Simulation summary

[HSE06] Si2N2O in Cmc21, Al on Si's site next to O on N's site, in its lowest form at each charge (remark: not checked against measurements): ε(+/0) − Ev = 0.04 eV, pressure coefficient of the energy separation from the VBM up to the (+1/0) level = 9 meV/GPa, pressure coefficient of the depth of the (+1/0) charge transition level below the conduction band edge = 49 meV/GPa
[DD-r2SCAN] cubic Y2O3 in Ia-3, Zr on Y's site, on the Y site with 6 O neighbours at a mean 2.28 Å, net spin 0 μB at charge +1 and 1 μB at charge 0, in a metastable form at charge +1: ε(+/0) − Ev = 5.79 eV, donor ionization energy (+/0) = 1.03 eV
[HSE06] tetragonal SrTiO3 in I4/mcm, Cd dopant on a Ti site, μ_tot(q = -1) = 1 μB, μ_tot(q = -2) = 0 μB (remark: one charge is never the lowest (negative U); depends on the cell's size; the host itself traps this carrier about as well; may include a distortion of the host itself): ε(−/2−) − Ev = 0.46 eV, Ec − ε(−/2−) = 2.89 eV
[DD-r2SCAN] HfZrO4 in Pc, Al on Zr's site next to Ta on Hf's site, an ordered alloy, in its lowest form at each charge (remark: its two charges lie on unlike sites or axes; not checked against measurements): ε(−/2−) − Ev = 5.74 eV, pressure coefficient of the energy separation from the VBM up to the (-1/-2) level = 39 meV/GPa, pressure coefficient of the depth of the (-1/-2) charge transition level below the conduction band edge = -25 meV/GPa
[DD-RSH-CAM] rhombohedral LaAlO3 in R-3c, interstitial Mo (remark: a lower state may be missing; the guest may have taken a host atom's site; less sure for a partly filled d or f shell; r2SCAN misplaces the host's 4f levels; an unsure finite-size correction; the host's gap may be too wide; this method missed its lab check): ε(6+/5+) − Ev = 1.85 eV, Ec − ε(6+/5+) = 4.57 eV
[G0W0 from r2SCAN + r2SCAN relaxation energies] MgZn3Se4 in P-43m, As on Zn's site, an ordered alloy (remark: a charge may not be stable; the host's gap may be too narrow; not converged with the cell's size; not checked against measurements): ε(2+/+) − Ev = 0.38 eV
[HSE06] Ge4SeS3 in P-1, interstitial Ag, an ordered alloy (remark: a lower state may be missing; less sure for a partly filled d or f shell; this method missed its lab check): ε(+/−) − Ev = 1.18 eV, Ec − ε(+/−) = 0.46 eV
[HSE06 + a hydrogenic model with r2SCAN's band mass] Aurivillius-phase SrBi2Ta2O9 in Cmc21, Al dopant on a Sr site (remark: the host's gap is unsure; this method missed its lab check): ε(+/0) − Ev = 3.76 eV, donor ionization energy (+/0) = 0.00 eV
[HSE06] rock-salt MgO, complex of a Ga dopant on a Mg site and a Sc dopant on a Mg site, lowest-energy structure taken separately for each charge (remark: not checked against measurements): acceptor ionization energy (0/−) = 6.42 eV, pressure coefficient of the energy separation from the VBM up to the (0/-1) level = 26 meV/GPa, pressure coefficient of the depth of the (0/-1) charge transition level below the conduction band edge = 38 meV/GPa
[DD-r2SCAN] c-BN, N vacancy, μ_tot(q = +2) = 1 μB, μ_tot(q = +1) = 0 μB: ε(2+/+) − Ev = 1.14 eV, Ec − ε(2+/+) = 5.54 eV
[r2SCAN with HSE06 band edges] Al7BN8 in Cm, interstitial Si, an ordered alloy (remark: a lower state may be missing; the host's gap may be too narrow): acceptor ionization energy (0/−) = 3.86 eV, Ec − ε(0/−) = 1.23 eV, ε(−/2−) − Ev = 4.54 eV, Ec − ε(−/2−) = 0.54 eV
[r2SCAN with HSE06 band edges] ordered inverse spinel Zn2SnO4 in P4122, Re dopant on a Sn site (remark: spin-orbit coupling matters here, and is left out; less sure for a partly filled d or f shell; the host's gap may be too narrow): ε(3+/2+) − Ev = 1.09 eV, Ec − ε(3+/2+) = 2.18 eV, ε(2+/+) − Ev = 1.72 eV, Ec − ε(2+/+) = 1.55 eV, ε(+/0) − Ev = 2.45 eV, donor ionization energy (+/0) = 0.82 eV